Computed values

HfPtS4 [P2/m] by WC -> hole effective mass (harmonic mean over directions) 0.588 mₑ
LiGaO2 [P4/mmm] by DFT-LDA -> hole effective mass (harmonic mean over directions) 1.125 mₑ
Fe₂TiO₅ [#36] by GGA-PBE -> hole effective mass (harmonic mean over directions) 1.418 mₑ, largest atomic spin magnetic moment 3.870 μB
InAl3P2As2 [R3m], -1.5% biaxial strain in the (0001) plane by GGA-PBEsol -> hole effective mass (harmonic mean over directions) 0.274 mₑ, strain energy E_s 5.282 meV atom⁻¹, average in-plane stress (tensile positive) -2.489 GPa
GeSi2O6 [C222], -1.5% biaxial strain in the (001) plane by GGA-PBEsol (remark: doubtful) -> hole effective mass (harmonic mean over directions) 2.485 mₑ
YSbI₆ [#146] by vdW-DF-cx -> hole effective mass (harmonic mean over directions) 1.270 mₑ
SbScSe₂Te [#160] by PBE+D3(BJ) -> hole effective mass (harmonic mean over directions) 0.546 mₑ
rhombohedral perovskite BiAlO₃, ε_biax = -1.5% in the (0001) plane by r2SCAN meta-GGA -> hole effective mass (harmonic mean over directions) 1.884 mₑ, strain energy E_s 7.156 meV atom⁻¹, average in-plane stress (tensile positive) -6.689 GPa
GeBi₂Te₄, 2D sheet, uniaxial strain of +2% parallel to the shortest primitive vector by GGA-PBEsol -> hole effective mass (harmonic mean over directions) 0.713 mₑ, strain energy E_s 2.062 meV atom⁻¹, uniaxial stress as force per unit width (positive for tension) 1.574 N/m
Sc2InAlGaN5 [Cm], -1.5% biaxial strain in the (001) plane by GGA-PBE -> hole effective mass (harmonic mean over directions) 0.508 mₑ, strain energy E_s 5.998 meV atom⁻¹, average in-plane stress (tensile positive) -5.915 GPa
SnSi₇ [#215], +1% (001) biaxial strain, out-of-plane dimension fixed by GGA-PBE (remark: doubtful: the gap is so narrow that the bands may be inverted) -> hole effective mass (harmonic mean over directions) 0.196 mₑ
ZnN₄H₈Br₂ [#12], ε_biax = +2% in the (001) plane by GGA-PBEsol -> hole effective mass (harmonic mean over directions) 1.627 mₑ, strain energy E_s 0.872 meV atom⁻¹, average in-plane stress (tensile positive) 0.918 GPa